Calculated properties

With r²SCAN, we obtain for hexagonal Mn5Si3 (space group P63/mcm) a formation energy of -0.38 eV per atom. Experiment gives it a formation enthalpy of -48 kcal/mol (D88, 298 K).
Calculations on SnBi2Sb2 (space group P3m1, trigonal) (non-spin-polarized) with r2SCAN+rVV10 yield a formation energy of 0.02 eV per atom.
Calculations on Y2VO5 (space group C2/c, monoclinic) with r2SCAN+U yield a formation energy of -3.40 eV per atom.
Calculations on Cu2TiO3 (space group Pmmn) with r2SCAN+U+rVV10 yield a formation energy of -1.78 eV per atom.
With r2SCAN+rVV10, we obtain for Be9Sb2SiTe8 (space group Pmm2, orthorhombic) a formation energy of -0.31 eV per atom.
With r2SCAN+rVV10, we obtain for Ba2ErTaO6 (space group I4/m, tetragonal) a formation energy of -3.58 eV per atom.
Calculations on MgPdSn (space group F-43m, cubic) with GGA-PBEsol yield a formation energy of -0.55 eV per atom.
With r²SCAN, we obtain for Ti9Ge2N8 (space group P-3m1, trigonal) a formation energy of -1.68 eV per atom.
Calculations on BN (space group P63/mmc, hexagonal) with r²SCAN yield a formation energy of -1.38 eV per atom. Experimentally, it has a formation enthalpy of -254.4 kJ/mol (hexagonal, 298 K).
With r2SCAN+U, we obtain for RhVO4 (space group P21, monoclinic) (non-spin-polarized) a formation energy of -1.74 eV per atom.
With r²SCAN, we obtain for Nb3C (space group Pmmn) a formation energy of -0.36 eV per atom.
Calculations on NbF4 (space group I4/mmm, tetragonal) with r2SCAN+rVV10 yield a formation energy of -3.27 eV per atom.
With r²SCAN, we obtain for CuBe6 (space group R-3, rhombohedral) a formation energy of 0.00 eV per atom.
Calculations on Ta2Nb2V7Ge (space group R-3m, rhombohedral) with r²SCAN yield a formation energy of -0.19 eV per atom.
With r²SCAN, we obtain for ordered HgAs1.5P0.5 (space group Pm, monoclinic) a formation energy of 0.05 eV per atom.
With r2SCAN+rVV10, we obtain for C22H3 (space group P-1, triclinic) a formation energy of 0.00 eV per atom.
With r²SCAN, we obtain for Sc3P2S (space group P63/mmc, hexagonal) a formation energy of -1.88 eV per atom.
Calculations on Ba3Al2ThO8 (space group P21, monoclinic) with r²SCAN yield a formation energy of -3.38 eV per atom.
With r²SCAN, we obtain for TiPt6Sn (space group Fm-3m, cubic) a formation energy of -0.62 eV per atom.
Calculations on CoPtO2 (space group R-3m) with r²SCAN yield a formation energy of -1.08 eV per atom.
Calculations on NaBiTeSe (space group R3m, rhombohedral) with r²SCAN yield a formation energy of -0.75 eV per atom.
With r2SCAN+rVV10, we obtain for Zn3GaAsS3 (space group Pmm2, orthorhombic) a formation energy of -0.79 eV per atom.
With HSE, we obtain for CuBe2BSe4 (space group I-42m, tetragonal) a formation energy of -0.59 eV per atom.
Calculations on Sc4S3 (space group Cmmm, orthorhombic) with r²SCAN yield a formation energy of -1.81 eV per atom.
With HSE, we obtain for ordered InAs0.5P0.5 (space group Pmn21, orthorhombic) a formation energy of -0.34 eV per atom.
Calculations on Ge2TeI2 (space group R-3m, rhombohedral) with r²SCAN yield a formation energy of -0.17 eV per atom.
Calculations on Pb5Po2Te2 (space group P4/nmm, tetragonal) with r2SCAN+rVV10 yield a formation energy of -0.31 eV per atom.
Calculations on CaGa2AlON3 (space group P3m1, trigonal) with r²SCAN yield a formation energy of -1.46 eV per atom.
With r2SCAN+rVV10, we obtain for BeSiB2S6 (space group C2, monoclinic) a formation energy of -0.63 eV per atom.
Calculations on LiGaWMo2O8 (space group Cm) with HSE yield a formation energy of -1.98 eV per atom.
With r²SCAN, we obtain for Sc4NbOs4Rh (space group P4/m) a formation energy of -0.60 eV per atom.
With r2SCAN+rVV10, we obtain for alpha-Mg3As2 a formation energy of -0.78 eV per atom. Measurements on Mg3As2 (Ia-3) find a formation enthalpy of -421 kJ/mol (cubic).